| compound | case | theory | remark | change in electron Schottky barrier height on polarization reversal (P away from minus toward the electrode) [eV] |
|---|---|---|---|---|
| hexagonal wurtzite Ga0.67Sc0.33N(0001) slab between the Al-terminated (001) surfaces of two RhAl electrodes shorted together | 8 cation layers thick, ordered alloy with zigzag minority-cation chains, CsCl-type RhAl strained to match the film, abrupt interfaces, single domain | LDA on r2SCAN+rVV10 geometries | the same calculation in r2SCAN+rVV10 missed its lab check; includes any change in the interface's bonding | -1.13 |